First-principles data

Q: What does r2SCAN with a full core hole give for the mean spectrum of 8 random O atoms in amorphous indium gallium zinc oxide with an atomic ratio of In:Ga:Zn = 4:2:3 (undefected host, quenched structure no. 1, broadening width 1 eV, energies corrected to reproduce the experimental peak in ZnO) (remark: such values missed their lab check; a learned potential made the glass)?
A: The E$_{onset}$ (O K-edge, σ = 0.25 Mb) is 531.69 eV, the center of gravity of the O K-edge absorption from 528 to 548 eV is 538.56 eV, the position of the 1st of 2 absorption peaks at the O K edge is 533.7 eV and the energy of the 2nd of 2 maxima in the oxygen K-edge X-ray absorption spectrum is 538.5 eV.

Q: What does r2SCAN+rVV10 give for NiAl(110) slab, initially bare, with S surface coverage of 1.1 atoms per square nanometre (0.92 nm² slab cell) (remark: this method missed its lab check on level shifts)?
A: The E$_{vac}$ − E$_F$ is 4.93 eV and the change in work function from the unmodified surface is 0.06 eV.

Q: What does PBEsol give for hexagonal AlPdY (r2SCAN lattice parameters and atomic positions)?
A: The v$_F$ (Fermi-surface average) is 4.38 ×10⁵ m/s.

Q: What does binary-encounter-Bethe (BEB) theory on Hartree-Fock orbitals with an ωB97M-V threshold give for gaseous Zr(SH) (name: (sulfanyl)zirconium) (remark: not checked against measurements; Hartree-Fock's electronic state may differ from DFT's; a ground state's spin is unsure)?
A: The maximum total EI cross section is 10.8 Å² and the E(σ$_{max}$) for electron-impact ionization is 52 eV.

Q: What does HISS give for one F atom replacing one O atom in amorphous In-Zn oxide (In:Zn atomic ratio 2:1) (O site originally coordinated by two Zn at 1.89 and 1.98 Å and two In at 2.15 and 2.18 Å) (remark: a learned potential made the glass; not checked against measurements; one site in one model)?
A: The reaction energy for filling the oxygen vacancy with ½F$_2$ (charge state +2 → +1, Fermi level at the CBM, negative if favorable) is -4.05 eV.

Task: estimate the HSE06 result for Ru on Ga's site in GaAl7N8 (space group Cm) (an ordered alloy).
Answer: highest stable charge q 2 e and q$_{min}$ (lowest stable charge state) -2 e

Task: estimate the HSE06-D3(BJ)//r2SCAN+rVV10 result for the etch step *Sr + *OH + HF(g) + NH3(g) → *Sr-F + H2O(g) + NH3(g) (HF turning OH into H2O, with NH3 as the proton's relay, with its F going to Sr) on hydroxylated tetragonal SrTiO3(001), SrO-ended, with 3.3 OH that bridge two Sr and 3.3 lattice OH per nm² (1.21 nm² slab cell) (remark: not checked against measurements; a barrierless path may exist; a higher saddle may lie on the way; the saddle covers only a later part of the step; the saddle may be that of another motion; the surface is metastable, as it has a lower form).
Answer: ΔE‡ relative to the initial state 0.04 eV, TS energy relative to separated reactants -1.56 eV and effective barrier including desorption, defined as the largest rise from any state to a later state 1.25 eV

Task: estimate the dielectric-dependent range-separated hybrid r2SCAN result for iridium atom replacing platinum in a free-standing 1T-PtSe$_2$ monolayer (remark: such values missed their lab check).
Answer: donor level (0/+) above E$_v$ 0.14 eV, donor ionization energy (0/+) 2.34 eV, vacuum-referenced (+1/0) charge transition level -6.30 eV, acceptor ionization energy (−/0) 0.98 eV, acceptor level (−/0) below E$_c$ 1.49 eV and vacuum-referenced (0/-1) charge transition level -5.46 eV

Q: What does transition-state theory on HSE06-D3(BJ)//r2SCAN+rVV10 give for the etch step (*Ge)(*GeH)(*Si)SiH + H2O(g) → (*Ge)(*Si)SiH(OH) + *GeH2 (H2O breaking the Si-Ge dimer bond) on Si$_{0.5}$Ge$_{0.5}$(100)-(2×1) slab with every dimer atom bonded to a single H (reactant-state bonds at one Si centre: r(Si–H) = 1.49 Å, r(Si–Si) = 2.36 Å, r(Si–Ge) = 2.40/2.45 Å, cell area = 1.22 nm²) (remark: r2SCAN+rVV10 missed its lab check on barriers; one random arrangement of the alloy)?
A: The common logarithm of the reaction frequency per free site in s⁻¹ at 25 °C, gas supplied at 1 Torr is -14.9, the common logarithm of the reaction frequency per free site in s⁻¹ at 250 °C, gas supplied at 1 Torr is -7.3, the common logarithm of the reaction frequency per free site in s⁻¹ at 600 °C, gas supplied at 1 Torr is -3.2 and the base-10 logarithm of the forward rate constant in s⁻¹ at 25 °C, with the adsorbed state as the initial state is -7.9.

Task: estimate the r2SCAN with a full core hole result for an O atom (of a hydroxyl; neighbours Zn at 1.99 Å (which has 4 O), Zn at 2.03 Å (4 O), Zn at 2.09 Å (4 O); H at 0.967 Å; 0.97 Å from the defect) at interstitial H (charge +1; as a hydroxyl; nearest metals Zn at 2.5 Å, Zn at 2.5 Å, Zn at 2.5 Å, Ga at 3.2 Å and Ga at 3.2 Å) in amorphous indium gallium zinc oxide with an atomic ratio of In:Ga:Zn = 1:2:1 (spectrum broadened by 1 eV, photon energies calibrated using the experimental ZnO peak) (remark: not checked against measurements; a learned potential made the glass).
Answer: O K-edge absorption cross section at the 1st of 2 peaks 1.48 Mb and O K-edge XAS peak cross-section (peak 2 of 2) 0.53 Mb

Task: estimate the PBE0-D3(BJ)//ωB97X-D3(BJ) result for the gas-phase dissociative electron attachment e⁻ + i-C4H10 → tBu⁻ + H (parent molecule: isobutane) (remark: not checked against measurements).
Answer: E$_{th}$ (thermochemical, 0 K) 4.09 eV

Q: What does transition-state theory on r2SCAN+rVV10 give for the reaction BuSH → SBu* + H* (by S-H scission, opening one of the surface's Si-N bonds; BuSH = butanethiol) on Si-H/NH-terminated β-Si$_3$N$_4$(0001) (6.0 and 6.0 nm⁻², respectively) (surface cell area 1.50 nm², p = 10 Pa) (remark: this method missed its lab check on sticking probabilities; a lower path may exist; the product can fall back, so it assumes a further step that takes 1 s; with estimated vibrations)?
A: The log10 of the site-normalised net rate (s⁻¹) at 150 °C, parallel reactions not considered is -21.2, the log10 of the site-normalised net rate (s⁻¹) at 250 °C, parallel reactions not considered is -19.8, the log10 of the site-normalised net rate (s⁻¹) at 350 °C, parallel reactions not considered is -18.9 and the log10 of the site-normalised net rate (s⁻¹) at 450 °C, parallel reactions not considered is -18.2.